First-principles data

| Formula | Symmetry | System | Theory | Remark | Result |
|---|---|---|---|---|---|
| a-InGaZnO4 cooled at a rate of 270 × 10¹² K/s | - | O atom (of a hydroxyl; neighbours Zn at 1.97 Å (which has 4 O), In at 2.29 Å (6 O), In at 2.50 Å (6 O); H at 0.987 Å; 0.99 Å from the defect) at interstitial H (charge -1; as a hydroxyl; nearest metals Zn at 2.2 Å, Zn at 2.3 Å, In at 2.5 Å, In at 2.6 Å and In at 2.7 Å) | LAK on r2SCAN geometries | such values missed their lab check; a learned potential made the glass; metals trap two of the electrons, and in HSE06 such forms are almost never as stable as charge +1; includes a lasting rearrangement of the glass | C_Q (e²qQ/h) of ¹⁷O -5.48 MHz; quadrupolar asymmetry 0.54 |
| aqueous reaction of HCl with ZrF3-NHZr(OH)3 (a model cluster for the oxidised surface of zirconium nitride) that breaks the Zr–N bond | - | 3 further explicit waters, etchant at 1 mol/L, its parts already together, a path on which the metal first binds the new group | ωB97M-V/C-PCM//B3LYP-D4 | this method missed its lab check; the change with temperature is unreliable; the metal has fewer neighbors than in many solids, so may react far more easily than its film; the metal may hold too few waters; ωB97M-V's barriers on metals are below measured ones; forms with a further bridge, which can be much lower, were left out | decadic logarithm of the Eyring–Polanyi rate per bond in s⁻¹ at 80 °C with the pre-formed etchant complex at 1 mol dm⁻³ 1.7 |
| wurtzite-type GaN with indium substituted on 8.33% of the cation sites | - | stress-free, one quasi-random Ga44In4N48 cell, uniform polarization reversal through the layered hexagonal structure | HSE06 on r2SCAN+rVV10 geometries | - | calculated E_gap (at the transition state) 2.52 eV |
| SiCl3OC(CH3)(CHC(CH3)(O)) adsorbed at the Si-terminated (111) face of NiSi2 | - | - | detailed balance with unit sticking on rev-vdW-DF2 | this method missed its lab check on binding energies; a lower, chelated state may have been missed | log₁₀ of the desorption rate coefficient in s⁻¹ at 200 °C 2.3; log₁₀ of the desorption rate coefficient in s⁻¹ at 300 °C 5.2; log₁₀ of the desorption rate coefficient in s⁻¹ at 400 °C 7.3 |
| gas-phase dissociative ionization e⁻ + SiF3(NMe2) → SiF3 + NMe2⁺ + 2 e⁻ | - | - | PBE0-D3(BJ)//ωB97X-D3(BJ) | not checked against measurements; a ground state's spin is unsure; the ion is taken intact, though it has a lower isomer | thermochemical threshold at 0 K 13.00 eV |
| OH-terminated amorphous Al2O3 (7.2 OH nm⁻²) | - | reaction O-H* + MoCp2H2 → O-MoH2(C5H5)* + CpH (MoCp2H2 = bis(cyclopentadienyl)dihydridomolybdenum), 1.11 nm² cell | HSE06-D3(BJ)//r2SCAN+rVV10 | r2SCAN+rVV10 missed its lab check on barriers; one patch of a glass that a learned potential made; the slab has a lower form | activation energy from the adsorbed state 1.88 eV; TS energy relative to separated reactants 0.65 eV |
| amorphous SiO2 with 4.1 OH per nm² | - | C atom (in C6H16NSi; bonded to 2 H, N and C; one of 2 alike) of the adsorbed product of the step O-H* + SiMe3(NEt2) → O-SiMe2(NEt2)* + CH4, coverage 0.69 per nm² | r2SCAN+rVV10 | one small patch, and a learned potential made the glass; the surface is metastable, as it has a lower form; the product may have lower forms | smallest bonded C–H distance 1.09 Å; largest bonded C–H distance 1.10 Å; C–N bond length 1.48 Å; C-C bond distance 1.52 Å; height above the topmost non-hydrogen atom of the adsorbate-free surface -0.7 Å |
| lutetium-doped TiO2 anatase with interstitial hydrogen (1 Lu in place of Ti and 1 H_int in 8 formula units) | - | lowest arrangement found, stress-free, space group Cm, the ideal anatase cell's axes a ≤ b | r2SCAN+rVV10 | this method missed its lab check; the cell is polar, so this may be a frozen ferroelectric's response | wavenumber of the soft transverse optical phonon polarised along a 223 cm-1; frequency of the soft mode polarized along b 56 cm-1; soft-mode frequency ωs in the c direction 273 cm-1; a-axis soft-mode contribution normalized to the a-axis ionic dielectric constant 0.16; proportion of the ionic dielectric response along b arising from the soft phonon 0.14; proportion of the ionic dielectric response along c arising from the soft phonon 0.11 |
| Nb(cyclo[CCHCHCHCH])(CO)4* → Nb(CO)4* + cyclo[CCHCHCHCH]* on Si-terminated NbSi2(10-12) | - | - | rev-vdW-DF2 | this method missed its lab check; the surface itself rearranges | activation barrier relative to the adsorbed reactant 1.07 eV |
| gas-phase reaction Fe(hfac)3 + H2O → Fe(OH)(hfac)2 + Hhfac | - | hfac: hexafluoroacetylacetonato | transition-state theory on ωB97M-V//PBE0-D3(BJ) | not checked against measurements; the saddle lies below the separated products; a ground state's spin is unsure; the barrier from the reactants' complex may be much higher | log10 of the rate per molecule in s⁻¹ at a co-reactant partial pressure of 100 Pa and 200 °C -5.3; log10 of the rate per molecule in s⁻¹ at a co-reactant partial pressure of 100 Pa and 300 °C -3.9; log10 of the rate per molecule in s⁻¹ at a co-reactant partial pressure of 100 Pa and 400 °C -3.0 |
| o-hafnia | Pca21, no. 29 | In-on-Hf substitution | r2SCAN with HSE06 band edges + a polaron self-interaction correction | a charge may not be stable; this method missed its lab check on levels | zero-phonon energy for electron capture at a centre of charge 0 5.26 eV; dFC (electron capture, initial charge state 0) 1.10 eV; average phonon energy for electron capture in charge state 0 50 meV; lower bound on the HR factor for electron capture at charge 0 21.9; classical energy barrier to non-radiative electron capture by the defect in charge state 0 3.94 eV; spectral width of the emission at T = 300 K (e⁻ capture, initial q = 0) 0.64 eV |
| monoclinic zirconium dioxide | P21/c, no. 14 | N-on-O substitution adjacent to the O vacancy, in its lowest form at each charge | r²SCAN | not checked against measurements | (+/0) charge transition level above the VBM 3.20 eV; pressure coefficient of the (+1/0) transition level relative to the valence band maximum 0 meV/GPa; pressure coefficient of EC − ε(+1/0) 1 meV/GPa |
| α-AlF3(01-12) decorated with a single added AlF3 unit | - | ligand transfer F* + HCOOH → HCOO* + HF, which hands HCOO to the added Al atom (originally bonded to 5 F), 1.92 nm² cell | HSE06-D3(BJ)//r2SCAN+rVV10 | r2SCAN+rVV10 missed its lab check on barriers; a higher saddle may lie on the way; a lower path may exist; the barrier may be largely the molecule's release from another site; the product has a lower form | overall energy barrier, desorption included (largest energy rise from any state to any later state) 2.52 eV |
| Ni + Xe system (two neutral atoms in free space) | - | lowest electronic state found, head-on collision, by centre-of-mass energy | scalar-relativistic CCSD(T) | not checked against measurements | r_min(E = 1 eV) 2.147 Å; r_min(E = 3 eV) 1.849 Å; r_min(E = 10 eV) 1.602 Å; r_min(E = 30 eV) 1.361 Å; r_min(E = 100 eV) 1.096 Å |
| β-Sn (433) twin boundary | - | - | GGA-PBEsol | the same calculation in r2SCAN missed its lab check; a lower structure may exist; may depend on the cell's size; the boundary is a wide layer; sensitive to the k-points | EGB 0.284 J/m² |
| perovskite BaTiO3 with 2 Y substituting for Ti and 1 O vacancy per 8 formula units | - | lowest arrangement found, stress-free, space group P1, pseudocubic axes a ≤ b ≤ c, single domain at 0 K and fixed strain | r2SCAN+rVV10 with PBEsol's Born charges and ε∞ | this method missed its lab check | static relative permittivity εr (lowest principal value) 21.9; intermediate principal static dielectric constant 26.1; static dielectric constant εs (largest principal component) 27.1 |
| polar orthorhombic (Pca21) Hf0.5Zr0.5O2 with Ti on 3.12% of the cation sites | - | stress-free, one quasi-random Zr16Hf15TiO64 cell, uniform polarization reversal with oxygen crossing the cation planes, through Pbcm | GGA-PBEsol | the same calculation in r2SCAN+rVV10 missed its lab check; real films switch at far lower fields | intrinsic coercive field for forward switching, from the steepest slope of the energy path 15.3 MV/cm; Ec,int from the path's maximum slope, backward direction 15.3 MV/cm |
| the reaction Co(EtCp)* + H* → Co* + EtCpH* on Co(0001) | - | EtCpH: 1-ethylcyclopentadiene | RPBE//rev-vdW-DF2 | only an estimate, as no saddle converged | transition-state energy relative to the separately adsorbed reactants 2.87 eV |
| V_O in a-In-Ga-Zn-O (In:Ga:Zn = 2:1:3) | - | mean over 4 sites with 3 In + 1 Zn around the O site | HSE06 | a learned potential made the glass; not checked against measurements | minimum single-hop barrier for vacancy migration, q = +2 0.57 eV |
| MoO(OH)Cl2(ads) → MoO2Cl2(ads) + H(ads) on the Mo(110) surface | - | - | optB88-vdW//rev-vdW-DF2 | this method puts whole depositions too far uphill | surface reaction energy ΔE, each adsorbate in its own cell -1.02 eV |
| NO adlayer on Al-terminated Al3Ta(110) | - | 1.4 nm² cell | r2SCAN+rVV10//rev-vdW-DF2 | not checked against measurements; the surface itself rearranges; at best metastable in rev-vdW-DF2; lies above a mixture of thinner and denser layers in rev-vdW-DF2 | average E_ads at 4.3 adsorbates/nm², negative for exothermic adsorption -2.36 eV |
| rhombohedral Bi2Te3 | R-3m | interstitial Cr | r2SCAN+rVV10 with HSE06 band edges | a lower state may be missing; spin-orbit coupling matters here, and is left out; less sure for a partly filled d or f shell; a charge may not be stable; this method missed its lab check | (3+/2+) charge transition level above the VBM 0.16 eV; (3+/2+) charge transition level below the CBM 0.68 eV |
| Au + Bi system (two neutral atoms in free space) | - | lowest electronic state found, head-on collision, by centre-of-mass energy | scalar-relativistic CCSD(T) | not checked against measurements | r_min(E = 300 eV) 1.073 Å |
| OH-terminated β-Ga2O3(010) with 5.8 terminal OH/nm² plus 5.8 bridging OH/nm² | - | reaction O-H* + Sn(tBu)(NMe2)3 → O-Sn(tBu)(NMe2)2* + HNMe2 (first ligand exchange), 1.37 nm² cell | rev-vdW-DF2//r2SCAN+rVV10 | r2SCAN+rVV10 missed its lab check on barriers; other bonds change too | activation barrier relative to the adsorbed state 0.06 eV; transition state energy with respect to the isolated reactants -1.19 eV; reverse barrier height with respect to the products in their adsorbed state 0.07 eV |